Computed values

hybrid DFT (HSE06) run on diamond cubic Si in Fd-3m, Au on Si's site next to interstitial F, charge -1, spin 1/2, about Cs symmetry, nucleus: Si with 3 Si at 2.31 to 2.33 Å and 1 Au at 2.34 Å, 4.03 Å from the atom with the most spin, mean of 2 alike (remark: sensitive to the k-mesh; the isotropic part lacks core polarization) finished: ²⁹Si A-tensor principal component of least magnitude = 0.04 MHz, intermediate-magnitude principal value of the ²⁹Si hyperfine tensor = -1.37 MHz, ²⁹Si HF tensor principal value Aii (largest in magnitude) = -19.5 MHz